Computed values

When a (110) slab of Co₃CuAl₄ [#123] (10.0 Å slab) is calculated with r²SCAN+rVV10, the D(E) averaged from about 0.2 eV below to about 0.2 eV above E_F is 0.543 states/eV per atom. We ran DFT-PBEsol on Co₄PtAl₅ [#123] and found that its formation energy per atom is -0.7 eV atom⁻¹. When BaIn₃Bi [#107] is calculated with hybrid DFT (HSE06), the D(E) averaged from about 0.2 eV below to about 0.2 eV above E_F is 0.343 states/eV per atom. We ran DFT-PBEsol on BaSrAu2As2 [I-4m2] (remark: doubtful: it relaxed to a cell whose proportions differ from the given one's by over 8%) and found that its D(E) averaged from about 0.4 eV below to about 0.4 eV above E_F is 0.258 states/eV per atom.